Calculated properties

C$_{20}$H$_{18}$OS (P2$_1$) | r2SCAN+rVV10 shifted to the HSE06 gap | n(0) 1.84 | electronic part of the relative permittivity (ε$_{el}$) 3.39 | refractive index at 589 nm 1.92 | static electronic birefringence 0.172 | double refraction for 589 nm light 0.244 | Abbe coefficient 13
ordered Na$_{0.5}$Li$_{0.5}$MnBr$_3$ (R3) | r2SCAN+U+rVV10 shifted to the HSE06 gap | n(0) 1.89 | electronic part of the relative permittivity (ε$_{el}$) 3.57 | refractive index at 589 nm 1.93 | static electronic birefringence 0.004 | double refraction for 589 nm light 0.006 | Abbe coefficient 29
CdBF$_4$I (C2/m) | r2SCAN+rVV10 shifted to the HSE06 gap | n(0) 1.69 | electronic part of the relative permittivity (ε$_{el}$) 2.85 | refractive index at 589 nm 1.72 | static electronic birefringence 0.225 | double refraction for 589 nm light 0.260 | Abbe coefficient 27
Tl$_3$PO$_3$S (P6$_3$) | r2SCAN+rVV10 shifted to the HSE06 gap | n(0) 2.27 | electronic part of the relative permittivity (ε$_{el}$) 5.16 | refractive index at 589 nm 2.42 | static electronic birefringence 0.094 | double refraction for 589 nm light 0.122 | Abbe coefficient 11
InFe$_2$CuSe$_4$ (I$\bar{4}$2m) | r2SCAN shifted to the HSE06 gap | n(0) 2.69 | electronic part of the relative permittivity (ε$_{el}$) 7.22 | refractive index at 589 nm 3.12 | static electronic birefringence 0.003 | double refraction for 589 nm light 0.099 | threshold energy for direct absorption of 1 per micrometer 2.11 eV
AlYTeO$_6$ (P$\bar{3}$1c) | r2SCAN shifted to the HSE06 gap | n(0) 1.82 | electronic part of the relative permittivity (ε$_{el}$) 3.33 | refractive index at 589 nm 1.85 | static electronic birefringence 0.033 | double refraction for 589 nm light 0.035 | Abbe coefficient 54
SnTaP$_3$O$_{12}$ (R3c) | r2SCAN shifted to the HSE06 gap | n(0) 1.66 | electronic part of the relative permittivity (ε$_{el}$) 2.75 | refractive index at 589 nm 1.68 | static electronic birefringence 0.006 | double refraction for 589 nm light 0.007 | Abbe coefficient 42
RuPuSrO$_6$ (P$\bar{3}$1c) | r2SCAN shifted to the HSE06 gap | n(0) 2.29 | electronic part of the relative permittivity (ε$_{el}$) 5.25 | refractive index at 589 nm 2.51 | static electronic birefringence 0.380 | double refraction for 589 nm light 0.570 | threshold energy for direct absorption of 1 per micrometer 2.56 eV